Computed values

Task: estimate the PET-OMAD-S (machine-learned potential) result for Si$_2$CN$_4$ [Aea2] (biaxial ε$_∥$ = -2%, (001) plane).
Answer: ΔE vs. the undeformed cell 10.41 meV per atom and mean biaxial stress (tension positive) -5.420 GPa

Task: estimate the PBEsol result for ordered Ga$_{0.25}$Al$_{0.75}$N [P3m1] (-1.5% equibiaxial strain in (0001), other strain components zero).
Answer: ΔE vs. the undeformed cell 8.050 meV per atom and mean biaxial stress (tension positive) -8.111 GPa

Task: estimate the SevenNet-l3i5+D3(BJ) (machine-learned potential) result for HfZrS4 [P-3m1] (+4.5% biaxial strain in the (0001) plane, other dimensions held).
Answer: ΔE vs. the undeformed cell 41.68 meV per atom and mean biaxial stress (tension positive) 6.203 GPa

Q: What does rev-vdW-DF2 give for ZrI4 [P-43m] (+2% biaxial strain in the (001) plane, other dimensions held)?
A: The ΔE vs. the undeformed cell is 1.541 meV per atom and the mean biaxial stress (tension positive) is 0.260 GPa.

Q: What does r2SCAN give for HfRhGe [P-62m] (-2% biaxial strain in the (0001) plane) (remark: doubtful)?
A: The ΔE vs. the undeformed cell is 11.08 meV per atom.

Q: What does GFN1-xTB (tight binding) give for cubic BN (uniaxial [111] strain of +1.5%)?
A: The ΔE vs. the undeformed cell is 3.822 meV per atom and the uniaxial stress (tension positive) is 13.68 GPa.

Task: estimate the MACE-MPA-0 (machine-learned potential) result for K$_2$PbSiTe$_4$ [C2/m] (biaxial ε$_∥$ = +0.75%, (001) plane).
Answer: ΔE vs. the undeformed cell 0.559 meV per atom and mean biaxial stress (tension positive) 0.341 GPa

Q: What does SevenNet-0 (machine-learned potential) give for Ge2STe [Cm] (-2.4% uniaxial strain along [100]) (remark: doubtful: it relaxed to a cell whose proportions differ from the given one's by over 8%)?
A: The ΔE vs. the undeformed cell is 0.672 meV per atom and the uniaxial stress (tension positive) is -0.191 GPa.

Task: estimate the PET-OMAD-S (machine-learned potential) result for TiSn$_3$S$_4$Se$_4$ [Cm] (uniaxial [100] strain of +1.5%).
Answer: ΔE vs. the undeformed cell 1.008 meV per atom and uniaxial stress (tension positive) 0.913 GPa

Task: estimate the PBEsol result for Nb$_2$WVO$_8$ [Cmm2] (-4.5% equibiaxial strain in (001), other strain components zero) (remark: doubtful).
Answer: ΔE vs. the undeformed cell 95.32 meV per atom and mean biaxial stress (tension positive) -31.61 GPa

Q: What does rigid-ion Morse (force field) give for spinel CoCr2O4 [Fd-3m] (-2.4% biaxial strain in the (001) plane)?
A: The ΔE vs. the undeformed cell is 9.238 meV per atom and the mean biaxial stress (tension positive) is -6.051 GPa.

Q: What does MACE-MPA-0 (machine-learned potential) give for ZnAl$_2$O$_4$ spinel [Fd$\bar{3}$m] (-2.4% strain along [001], no Poisson relaxation)?
A: The ΔE vs. the undeformed cell is 5.094 meV per atom and the uniaxial stress (tension positive) is -7.054 GPa.

Task: estimate the PBE result for Na$_2$CO$_3$ [C2/m] (biaxial ε$_∥$ = +3.6%, (100) plane).
Answer: ΔE vs. the undeformed cell 7.522 meV per atom and mean biaxial stress (tension positive) 2.876 GPa

Q: What does Stillinger-Weber (force field) give for zinc-blende ZnS (uniaxial [111] strain of +1.6%)?
A: The ΔE vs. the undeformed cell is 0.987 meV per atom and the uniaxial stress (tension positive) is 0.834 GPa.

Q: What does rigid-ion Morse (force field) give for Ba$_2$TiSnO$_6$ [Amm2] (uniaxial [001] strain of +0.8%) (remark: doubtful)?
A: The ΔE vs. the undeformed cell is 0.613 meV per atom and the uniaxial stress (tension positive) is 1.825 GPa.

Task: estimate the PBEsol+D3(BJ) result for In$_2$GaAs$_3$ [P6$_3$mc] (+1% equibiaxial strain in (0001), other strain components zero).
Answer: ΔE vs. the undeformed cell 2.101 meV per atom and mean biaxial stress (tension positive) 1.476 GPa

Task: estimate the PBE result for zinc-blende CdS [F$\bar{4}$3m] (biaxial ε$_∥$ = -2%, (001) plane).
Answer: ΔE vs. the undeformed cell 3.519 meV per atom and mean biaxial stress (tension positive) -0.992 GPa

Q: What does CHGNet 0.3.0 (machine-learned potential) give for BaPbNb$_2$O$_6$ [P4mm] (+2% equibiaxial strain in (001), other strain components zero)?
A: The ΔE vs. the undeformed cell is 9.631 meV per atom and the mean biaxial stress (tension positive) is 5.340 GPa.

Q: What does r2SCAN give for SnSi$_2$Ge$_3$ [P3m1] (uniaxial [0001] strain of +1%)?
A: The ΔE vs. the undeformed cell is 1.106 meV per atom and the uniaxial stress (tension positive) is 1.496 GPa.

Task: estimate the MACE-MPA-0+D3(BJ) (machine-learned potential) result for Ba$_2$SrTi$_3$O$_9$ [Amm2] (biaxial ε$_∥$ = +2.4%, (001) plane).
Answer: ΔE vs. the undeformed cell 14.76 meV per atom and mean biaxial stress (tension positive) 7.348 GPa

Task: estimate the PET-OMat-S (machine-learned potential) result for Mn3Co3Pt2 [P4mm] (+2.4% uniaxial strain along [110]) (remark: not the ground state).
Answer: ΔE vs. the undeformed cell 4.049 meV per atom and uniaxial stress (tension positive) 4.038 GPa

Q: What does MACE-MPA-0 (machine-learned potential) give for HfZr$_4$TiN$_6$ [Cm] (-3.6% equibiaxial strain in (100), other strain components zero)?
A: The ΔE vs. the undeformed cell is 60.32 meV per atom and the mean biaxial stress (tension positive) is -25.47 GPa.

Task: estimate the r2SCAN result for Cd$_3$Hg$_2$S$_3$Se$_2$ [R3m] (biaxial ε$_∥$ = -1.5%, (0001) plane).
Answer: ΔE vs. the undeformed cell 3.409 meV per atom and mean biaxial stress (tension positive) -1.356 GPa

Q: What does PET-OMAD-S+D3(BJ) (machine-learned potential) give for Ga$_3$AlP$_2$As$_2$ [Pm] (+1.6% equibiaxial strain in (001), other strain components zero)?
A: The ΔE vs. the undeformed cell is 5.993 meV per atom and the mean biaxial stress (tension positive) is 2.785 GPa.